Calculations on Ga3InP4 in R3m, #160 with PET-OMAD-S (machine-learned potential) yield a volume of 21.4 Å³ per atom.